DFT results

Co2 Fe9 Pt1 (P4/mmm), neutral cobalt monovacancy, 24-atom host supercell, chemical potentials taken from the elemental phases / hybrid DFT (HSE06) (remark: doubtful: it includes the strain energy of another functional's geometry) / formation enthalpy 2.6 eV
Ir1 Na1 S2 (R3̄m), neutral sodium monovacancy, 28-atom host supercell, chemical potentials taken from the elemental phases / GAM / formation enthalpy 1.3 eV
Cu6 Pt5 (P1), neutral boron interstitial, Pt-rich limit, 33-atom supercell / PET-OMAD-S (machine-learned potential) / formation enthalpy 0.1 eV
Cd1 Se4 Sn3 (R3̄m), neutral cadmium-on-tin antisite defect (site 2 of 2), 32-atom host supercell, chemical potentials taken from the elemental phases / DFT (PBEsol) / formation enthalpy 0.1 eV
Ag6 Ca1 Y2 (P6/mmm), neutral yttrium monovacancy, 27-atom host supercell, chemical potentials taken from the elemental phases / DFT (PBEsol) / formation enthalpy 2.6 eV
Sr2Pt4Zn3Ga (P-4m2), neutral Ga-on-Zn antisite (4-fold site), 30-atom cell, from the pure elements / DFT (PBEsol) / formation enthalpy -0.4 eV
Ga5 Hf1 Mg2 (P1̄), neutral gallium interstitial, 32-atom host supercell, chemical potentials taken from the elemental phases / PET-OMAD-S (machine-learned potential) / formation enthalpy 1.1 eV
Ti3NbC2N2 (Pm), neutral Ti vacancy (site 2 of 4), 32-atom cell, from the pure elements / PET-OMat-S (machine-learned potential) / formation enthalpy 4.3 eV
Ga4 Ir3 Pd1 Y2 (P4̄m2), neutral palladium-on-iridium antisite defect (4-fold site), 30-atom host supercell, chemical potentials taken from the elemental phases / r2SCAN+SOC / formation enthalpy -0.2 eV
As3 Mn1 Rh6 Si1 (P6̄m2), neutral arsenic-on-rhodium antisite defect (4-fold site), 33-atom host supercell, chemical potentials taken from the elemental phases / DFT (PBEsol) / formation enthalpy 3.0 eV
Cs2ZnSi (Cmcm), neutral Si vacancy, 32-atom cell, from the pure elements / r2SCAN+D4 / formation enthalpy 1.8 eV
S3 Se1 Sn1 Ti1, neutral sulfur monovacancy (site 2 of 3) in a sheet, 36-atom host supercell, chemical potentials taken from the elemental phases / PET-OMat-S (machine-learned potential) / formation enthalpy 0.2 eV
C1 Nb2 Se2 (P3̄m1), neutral niobium monovacancy, 35-atom host supercell, chemical potentials taken from the elemental phases / PET-OMat-S (machine-learned potential) (remark: doubtful: it includes the strain energy of another functional's geometry) / formation enthalpy 4.7 eV
Ta2Nb3VC3 (P3m1), neutral Nb-on-Ta antisite (site 2 of 2), 36-atom cell, from the pure elements / r2SCAN+SOC / formation enthalpy 0.2 eV
BaFe2Al9 (P6/mmm), neutral B interstitial, 24-atom cell, from the pure elements / revTPSS (remark: doubtful: it includes the strain energy of another functional's geometry) / formation enthalpy 1.0 eV
Cs2BiF6 (P-3m1), neutral Cs vacancy, 27-atom cell, from the pure elements / r2SCAN+D3(BJ)-ATM+SOC (remark: doubtful: it includes the strain energy of another functional's geometry) / formation enthalpy 5.2 eV
Al1 Ge3 Sr2 Zn4 (P4̄m2), neutral zinc monovacancy (site 1 of 3), 30-atom host supercell, chemical potentials taken from the elemental phases / PET-OMAD-S (machine-learned potential) / formation enthalpy 0.9 eV
Ga2 In2 Se3 Te1 (P3m1), neutral tellurium monovacancy (site 1 of 2), 48-atom host supercell, chemical potentials taken from the elemental phases / DFT (LDA) (remark: doubtful: it includes the strain energy of another functional's geometry) / formation enthalpy 2.5 eV
Al6 Ge4 Pt1 Y2 (R3̄m), neutral germanium-on-aluminum antisite defect (next to 3 Ge and 1 Pt), 52-atom host supercell, chemical potentials taken from the elemental phases / PET-OMat-S (machine-learned potential) / formation enthalpy 0.9 eV
VSnS4 (P2/c), neutral S-on-Sn antisite, 24-atom cell, from the pure elements / r2SCAN+D3(BJ) / formation enthalpy 2.5 eV
Al1 Co1 Ti1 (I4mm), neutral aluminum monovacancy, 27-atom host supercell, chemical potentials taken from the elemental phases / DFT (r2SCAN) / formation enthalpy 3.0 eV
Mg3 Si2 (P4/mbm), neutral magnesium monovacancy (4-fold site), Si-rich limit, 40-atom supercell / PET-OMAD-S (machine-learned potential) / formation enthalpy 1.0 eV
P1 Si2 Te3 Y6 (C2/m), neutral silicon monovacancy, 36-atom host supercell, chemical potentials taken from the elemental phases / PET-OMAD-S (machine-learned potential) / formation enthalpy 2.3 eV
Ge1 Si7 Ti3 V1 (P2), neutral silicon monovacancy (site 6 of 7), 36-atom host supercell, chemical potentials taken from the elemental phases / MACE-MPA-0 (machine-learned potential) / formation enthalpy 1.8 eV
Ca2Pt2Pd2P3 (I-4m2), neutral P vacancy (5-fold site), 36-atom cell, from the pure elements / DFT (PBEsol) (remark: doubtful: it relaxed to a cell whose proportions differ from the given one's by over 8%) / formation enthalpy 2.8 eV
Br1 Ca2 H3 (P3̄m1), neutral bromine monovacancy, 54-atom host supercell, chemical potentials taken from the elemental phases / DFT (r2SCAN) / formation enthalpy 4.5 eV
Cd2 Hg2 S1 Te3 (Pmm2), neutral cadmium monovacancy (next to 2 S and 2 Te), 32-atom host supercell, chemical potentials taken from the elemental phases / DFT (PBEsol) / formation enthalpy 2.3 eV
Cr3 Se8 (R3̄), neutral chromium monovacancy, Se-rich limit, 33-atom supercell / DFT (r2SCAN) (remark: doubtful: it includes the strain energy of another functional's geometry) / formation enthalpy 0.7 eV
SrPb3S4 (Cmmm), neutral Sr vacancy, 32-atom cell, from the pure elements / r2SCAN+rVV10 / formation enthalpy 6.7 eV
MoCr4 (I4/m), neutral Mo vacancy, 25-atom cell, Mo-rich / PET-MAD-S 1.6 (machine-learned potential) / formation enthalpy 3.3 eV
Se4 Sn1 Zr1, neutral selenium monovacancy (site 1 of 3) in a sheet, 36-atom host supercell, chemical potentials taken from the elemental phases / DFT (PBEsol) (remark: doubtful) / formation enthalpy 2.1 eV
As6 B1 Ga3 In2 (Pmm2), neutral gallium-on-indium antisite defect (site 1 of 2), 24-atom host supercell, chemical potentials taken from the elemental phases / hybrid DFT (HSE06) (remark: doubtful: it includes the strain energy of another functional's geometry) / formation enthalpy -0.4 eV